r²SCAN predicts that V substituting for W in scheelite SrWO4 (space group I41/a) (1 in 4) has a lattice constant a of 5.412 Å, a lattice constant c of 12.02 Å, a mean distance from the doped site to its 4 nearest neighbours of 1.723 Å and a change in volume per atom of -0.561 %.

PBE predicts that the point defect Sn_Al (site 4 of 5) in ordered Ta0.5Nb0.5Al5 (space group P312) (10% Sn) has a lattice constant a of 5.094 Å, a lattice constant c of 9.123 Å, a mean distance from the doped site to its 12 nearest neighbours of 2.939 Å and a change in volume per atom of 4.638 %.

PBEsol predicts that the point defect Ge_Si in ZnSiSb2 (space group R3m) (1 in 13) has a lattice constant a of 4.274 Å, a lattice constant c of 20.74 Å, a mean distance from the doped site to its 4 nearest neighbours of 2.717 Å and a change in volume per atom of 0.268 %.

PBE predicts that Ag substituting for Cu in Pt2CuAl (space group P4/mmm) (12.5% Ag) has a lattice constant a of 4.007 Å, a lattice constant c of 3.561 Å, a mean distance from the doped site to its 12 nearest neighbours of 2.780 Å and a change in volume per atom of 1.282 %.